DFT results

Crystal, Space group, Functional, Remark, Average nearest-neighbor distance at the 12-coordinate Co site [angstrom]
MnFe4Co5, P2/m, PBEsol, doubtful, 2.436
Ti4CoNi3Si4, Pm, r2SCAN, -, 2.604
Co2AgCu3, Pm, PBEsol, -, 2.559
CoFe3, C2/m, PBE, -, 2.470
AgCoPdSn, Pm, PBEsol, -, 2.770
PtCoGeSi, P2_1, PBE, -, 2.677
Ag4PdCoSn2, Pm, PBEsol, -, 2.851